First-principles data

| compound | space group | case | expt. | functional | work function [eV] |
|---|---|---|---|---|---|
| hexagonal Si2CGe (11-20) surface | P6_3mc, No. 186 | 5.1 Å thin film | - | PBEsol | 4.99 |
| tetragonal copper oxide CuO (101) surface | P4_2/mmc, No. 131 | 10.2 Å thin film | CuO (C2/c): work function 5.34 eV (photoelectric threshold of semiconductor, surface possibly not fully clean) | RPBE | 4.81 |